First-principles data

r2SCAN+SOC predicts that a neutral Cd vacancy (site 2 of 4) in Cd2ZnSSe2 (P3m1) (36-atom cell, from the pure elements) (remark: doubtful: it includes the strain energy of another functional's geometry) has an E_f of 4.32 eV.
DFT-HSE06 gives GaCr2N(11-20) (R3m) (8.5 Å slab) (remark: doubtful: differences from other cells or methods may come from unequal k-meshes, smearings or other settings) a largest local spin magnetic moment μ_spin of 2.574 Bohr magnetons.